First-principles data

Formula  Space group  Theory  Elastic Debye temperature θD [K]
I2 O4 Pb3 Te1  Amm2, No. 38  DFT-PBEsol  203.6